Simulation summary

## NiSi2 (110)/TiB2 (0001) junction
r²SCAN+rVV10 results
work of separation: 4.60 J/m2
shortest film–substrate distance: 2.42 Å
work function of NiSi2 minus that of TiB2: -0.22 eV

## ZrSe3/Cu2WS4 heterobilayer
r²SCAN+rVV10 with HSE06 band edges results
band offset CBM(ZrSe3) − CBM(Cu2WS4): -0.737 eV

## TiAl (101) in contact with Ca-terminated CaTiO3 (010)
r²SCAN+rVV10 with HSE06 band edges results
φBn: 0.24 eV

## amorphous SiO2/largely crystalline HfO2 stack with an B–La oxide layer, 75% B and 25% La
r²SCAN with HSE06's opening results
remark: a learned potential made the glass
calculated slab band gap: 5.003 eV

## Pd (111)/Na3As (0001) junction
r²SCAN+rVV10 results
shortest film–substrate distance: 2.38 Å
interface dipole potential: 3.38 eV

## Ge (110)/AgInS2 (110)
HSE06 results
remark: not checked against measurements
band offset VBM(Ge) − VBM(AgInS2): 1.41 eV
band offset CBM(Ge) − CBM(AgInS2): 0.67 eV

## YIr2 on AlN(0001)
r²SCAN results
areal energy density of the interface: 1.67 J/m2

## GaAs (110)/BeTe (110) junction
r²SCAN+rVV10 results
work of separation: 1.41 J/m2
shortest cross-interface distance d_min: 2.22 Å
interface dipole energy: 0.10 eV

## RbSmSe2 (11-20)/In4Sn3O12 (001)
r²SCAN+rVV10 with HSE06 band edges results
remark: 4f levels left out
band offset VBM(RbSmSe2) − VBM(In4Sn3O12): 2.64 eV
band offset CBM(RbSmSe2) − CBM(In4Sn3O12): 2.37 eV

## Co3O4 (100)/BaZrO3 (100)
r²SCAN+rVV10 with HSE06 band edges results
band offset VBM(Co3O4) − VBM(BaZrO3): -0.45 eV
band offset CBM(Co3O4) − CBM(BaZrO3): -1.93 eV

## P63/mmc RhTe(10-11) on C2/c Bi2Se3O10(11-1)
r²SCAN+rVV10 results
shortest film–substrate distance: 2.15 Å
interface dipole potential: -1.13 eV

## LaGaO3/Sr0.5Pb0.5TiO3 on KTaO3(001)
a dielectric-dependent hybrid + SOC results
band offset VBM(LaGaO3) − VBM(Sr0.5Pb0.5TiO3): -1.021 eV
calculated Eg(LaGaO3): 5.462 eV
calculated Eg(Sr0.5Pb0.5TiO3): 2.618 eV

## GaP (110)/Ca4P2O (001) junction
r²SCAN+rVV10 results
work of separation: 0.71 J/m2
shortest film–substrate distance: 2.22 Å
interface dipole potential: 1.91 eV

## R-3m PtCoO2(0001) on P-3m1 Pd3P2S8(0001)
r²SCAN+rVV10 results
shortest film–substrate distance: 2.11 Å
interface dipole potential: 0.09 eV

## SrZr0.25Hf0.75O3/La0.5Bi0.5Sc0.5Lu0.5O3 on PrScO3(001)
a dielectric-dependent hybrid + SOC results
band offset VBM(SrZr0.25Hf0.75O3) − VBM(La0.5Bi0.5Sc0.5Lu0.5O3): -1.224 eV
calculated Eg(SrZr0.25Hf0.75O3): 6.223 eV
calculated Eg(La0.5Bi0.5Sc0.5Lu0.5O3): 3.900 eV

## Ag (111) in contact with ScN (001)
r²SCAN+rVV10 results
equilibrium interfacial distance d0: 2.77 Å